[DFT-HSE06] LiIn(CO3)2 in R-3: theoretical least direct gap = 6.24 eV, theoretical band gap with spin-orbit coupling = 5.41 eV
[DFT-r2SCAN] HfRhCu4 in F-43m (remark: metallic, and in good metals electrons carry most of the heat): bulk over shear modulus = 2.73, longitudinal sound speed = 4.95 km/s, transverse sound speed = 2.45 km/s, mean sound speed = 2.76 km/s, Debye temperature = 348 K, minimum lattice thermal conductivity = 0.99 W/(m K)
[r2SCAN+rVV10] Rb3BAsP in Cc: electron effective mass = 0.58 m_e
[DFT-r2SCAN] TiPdZn in P63/mmc: states at the Fermi level = 0.46 per eV per atom
[DFT-r2SCAN] LaScRh2Ga2 in P-3m1: bulk modulus = 100 GPa
[r2SCAN shifted to the HSE06 gap] Na10O3Cl4 in I4/mmm: onset of direct absorption at 1 per μm = 3.60 eV, theoretical onset above band gap = 0.03 eV, onset of direct absorption at 10 per μm = 5.46 eV, direct absorption at 589 nm = 0.00 per μm, efficiency of an ideal solar cell 0.5 μm thick by direct absorption = 0.9 %
[DFT-r2SCAN] MgCoIn in Pmmm: electrons per atom (filled shells, Co 3d) = 8.0, band centre from the Fermi level (filled shells, Co 3d) = -1.45 eV, electrons per atom (filled shells, In 5s) = 1.3, band centre from the Fermi level (filled shells, In 5s) = -5.69 eV, electrons per atom (filled shells, In 5p) = 2.6, band centre from the Fermi level (filled shells, In 5p) = -2.73 eV
[DFT-r2SCAN] Sc2Rh4Ir2C in I4/mmm: colour CIELAB (L*) = 79, colour CIELAB (a*) = -3, colour CIELAB (b*) = 2, colour CIELAB (C*) = 3
[r2SCAN+rVV10 shifted to the HSE06 gap] La2YCuTe5 in Cmc21: refractive index at long wavelengths = 3.36, electronic permittivity = 11.3, refractive index at 589 nm = 3.73, birefringence at long wavelengths = 0.031, birefringence at 589 nm = 0.344, onset of direct absorption at 1 per μm = 1.01 eV
[r2SCAN shifted to the HSE06 gap] litidionite (KNaCuSi4O10): refractive index at 589 nm (at 36° from b) = 1.52, refractive index at 589 nm (at 17° from a) = 1.54, refractive index at 589 nm (at 32° from c) = 1.55
[DFT-r2SCAN] BaMnIrP2 in I-4m2 (remark: metallic, and in good metals electrons carry most of the heat): bulk over shear modulus = 1.99, longitudinal sound speed = 4.05 km/s, transverse sound speed = 2.22 km/s, mean sound speed = 2.47 km/s, Debye temperature = 272 K, minimum lattice thermal conductivity = 0.64 W/(m K)
[r2SCAN shifted to the HSE06 gap] YS2 in Pnma: theoretical onset above band gap = 1.73 eV, onset of direct absorption at 10 per μm = 2.94 eV, direct absorption at 589 nm = 0.00 per μm, efficiency of an ideal solar cell 0.5 μm thick by direct absorption = 2.6 %
[DFT-r2SCAN] Y2MgHfN in P4/mmm: absorption of a small sphere in water (400 to 700 nm) = 17 μm²/μm³, absorption of a small sphere in water (700 to 1350 nm) = 6.4 μm²/μm³
[DFT-r2SCAN] LiCu2AsS4 in I-42m: nearest neighbours (As–S) = 2.22 Å, nearest neighbours (Cu–S) = 2.28 Å, nearest neighbours (Li–S) = 2.45 Å
[DFT-r2SCAN] La2Fe2P2N in C2/m: formation energy = -1.11 eV/atom
[DFT-r2SCAN] Nb10Ga6N in P-31m: shear modulus = 111 GPa, Young's modulus = 277 GPa, Poisson ratio = 0.25, density = 8.31 g/cm³, hydrostatic bulk modulus = 184 GPa, universal anisotropy index = 0.10
[DFT-r2SCAN] HfPt5Al in P4/mmm: volume = 16.1 Å³/atom
[DFT-r2SCAN] Sr5Cd4In in P4/mmm: formation energy = -0.38 eV/atom
[r2SCAN+U] Am2Ti3O8 in C2/m: electrons per atom (filled shells, O 2p) = 4.9, band centre from the Fermi level (filled shells, O 2p) = -5.53 eV
[DFT-r2SCAN] Ti3PtN in R-3c: states at the Fermi level = 0.54 per eV per atom
[DFT-r2SCAN] CaSc3Zn4 in P4/mmm: quadrupole coupling size (Zn) = 3.21 MHz, highest NQR line (Zn) = 0.885 MHz
[DFT-r2SCAN] Ca2Au5Zn12 in R-3m: colour CIELAB (L*) = 88, colour CIELAB (a*) = 1, colour CIELAB (b*) = 4, colour CIELAB (C*) = 4
[DFT-r2SCAN] LiTlSrF6 in P312: field gradient Vzz (Sr) = -2.43 ×10²¹ V/m², field gradient's asymmetry (Sr) = 0.00, quadrupole coupling size (Sr) = 17.9 MHz, highest NQR line (Sr) = 2.98 MHz, field gradient Vzz (F) = 8.71 ×10²¹ V/m², field gradient's asymmetry (F) = 0.30
[DFT-r2SCAN] Fe2Rh4GaAl in P4/mmm: states at the Fermi level per eV per atom of its element (Fe 3d) = 1.43, states at the Fermi level per eV per atom of its element (Rh 4d) = 0.94, states at the Fermi level per eV per atom of its element (Ga 4s) = 0.015, states at the Fermi level per eV per atom of its element (Ga 4p) = 0.21, states at the Fermi level per eV per atom of its element (Al 3p) = 0.18
[r2SCAN + spin-orbit coupling] SrGe2F6 in C2/c: valence spin splitting = 0.00 meV, valence spin splitting coefficient α = 0.00 eV Å, conduction spin splitting = 0.00 meV, conduction spin splitting coefficient α = 0.00 eV Å
[DFT-HSE06] Pb2ZnFeO6 in R3: theoretical least direct gap = 0.67 eV
[DFT-HSE06] KCoAsO4 in R-3: theoretical least direct gap = 3.84 eV
[DFT-r2SCAN] Sc12TiAl3 in P4/mmm: states at the Fermi level per eV per atom of its element (Sc 3d) = 0.92, states at the Fermi level per eV per atom of its element (Ti 3d) = 0.68, states at the Fermi level per eV per atom of its element (Al 3p) = 0.19
[DFT-r2SCAN] SmCu4Al8 in I4/mmm: volume = 15.1 Å³/atom
[DFT-r2SCAN] ZnSiF6 in R-3: mean Bader charge (Zn) = 1.59 e, mean Bader charge (Si) = 3.42 e, mean Bader charge (F) = -0.84 e
[DFT-r2SCAN] CeAuIn in P-62m: states at Fermi level with spin-orbit coupling = 0.51 per eV per atom
[DFT-r2SCAN] Ba2PdPt3Ge4 in P-4m2: width of hyperbolic range = 0.00 eV, mean interband ε2 from 800 to 2500 nm = 38